Simulation summary

Mg5Y (101) surface (P4/mmm), 10.0 Å film
functional: hybrid DFT (HSE06)
remark: doubtful: it includes the strain energy of another functional's geometry
surface energy per unit area: 0.9 J m-2

La2PSr (11-20) surface (R3m), 4.1 Å film
functional: hybrid DFT (HSE06)
remark: doubtful: it includes the strain energy of another functional's geometry
surface energy per unit area: 0.7 J m-2

AsHf2P (11-20) surface (P63/mmc), 7.4 Å film
functional: PET-MAD-S 1.6 (machine-learned potential)
surface energy per unit area: 1.8 J m-2

AsRhSc (10-10) surface (P-62m), 22.7 Å film
functional: HSE03
remark: doubtful: it includes the strain energy of another functional's geometry
surface energy per unit area: 1.7 J m-2

Mn3TaV2 (101) surface (P4/mmm), 8.3 Å film
functional: DFT (r2SCAN)
surface energy per unit area: 3.6 J m-2

Co2GaGe2 (0001) surface (P-3m1), 9.4 Å film
functional: DFT (r2SCAN)
surface energy per unit area: 1.2 J m-2

CoNbP (010) surface (Pnma), 5.4 Å film
functional: DFT (r2SCAN)
surface energy per unit area: 2.7 J m-2

Al4As3InP2 (010) surface (Cm), 8.0 Å film
functional: PET-OMat-S (machine-learned potential)
surface energy per unit area: 0.7 J m-2

BaSrRhO3 (C2/m), (100) surface, 19.6 Å film
functional: DFT (PBEsol)
surface energy per unit area: 0.6 J m-2

BeS2Zn (100) surface (Pna21), 15.5 Å film
functional: DFT (r2SCAN)
surface energy per unit area: 0.5 J m-2

CuHfP2 (100) surface (P4/nmm), 10.6 Å film
functional: DFT (r2SCAN)
surface energy per unit area: 1.4 J m-2

GaLaRh (11-20) surface (P63/mmc), 8.7 Å film
functional: hybrid DFT (HSE06)
remark: doubtful: it includes the strain energy of another functional's geometry
surface energy per unit area: 1.1 J m-2

HfPdSb (010) surface (Pnma), 6.5 Å film
functional: MS-PBEl
remark: doubtful: it includes the strain energy of another functional's geometry
surface energy per unit area: 1.2 J m-2

AgSr2 (001) surface (Pnma), 11.1 Å film
functional: hybrid DFT (HSE06)
remark: doubtful: it includes the strain energy of another functional's geometry
surface energy per unit area: 0.4 J m-2

CoFe2Pt (100) surface (I-4m2), 7.2 Å film
functional: BEEF-vdW
remark: doubtful: it includes the strain energy of another functional's geometry
surface energy per unit area: 2.2 J m-2

C3Nb2Ta (100) surface (P4/nmm), 4.7 Å film
functional: hybrid DFT (HSE06)
remark: doubtful: it includes the strain energy of another functional's geometry
surface energy per unit area: 3.6 J m-2

Ag5Al (010) surface (Cmmm), 18.1 Å film
functional: DFT-LDA
surface energy per unit area: 1.3 J m-2

fergusonite LaNbO4 (C2/c), (110) surface, 14.6 Å film
functional: TPSS
remark: doubtful: it includes the strain energy of another functional's geometry
surface energy per unit area: 0.9 J m-2

BrNaO2 (010) surface (P21/c), 11.3 Å film
functional: WC
remark: doubtful: it includes the strain energy of another functional's geometry
surface energy per unit area: 0.2 J m-2

BaTiO3 (C2/c), (001) surface, 8.9 Å film
functional: hybrid DFT (HSE06)
surface energy per unit area: 0.7 J m-2

Zr5Ru4Ni (P4/mmm), (110) surface, 6.8 Å film
functional: DFT (r2SCAN)
surface energy per unit area: 2.1 J m-2

MoTa4 (101) surface (I4/mmm), 9.5 Å film
functional: EAM (force field)
surface energy per unit area: 2.5 J m-2

IrCo (P-6m2), (11-20) surface, 6.6 Å film
functional: DFT (r2SCAN)
surface energy per unit area: 2.7 J m-2

Rh5Pt2 (I4/mmm), (001) surface, 13.4 Å film
functional: DFT (PBEsol)
surface energy per unit area: 2.0 J m-2